Calculated properties

- hydroxylated m-HfO2(-111) with 2.3 terminal and 2.3 bridging OH groups per nm², reaction O-H* + Mn(iPr-amd)2 → O-Mn(iPr-amd)* + HiPr-amd (first ligand exchange; iPr-amd = N,N'-diisopropylacetamidinato), 1.31 nm² slab cell: r2SCAN+rVV10 length of the new Mn-O bond in the product 1.87 Å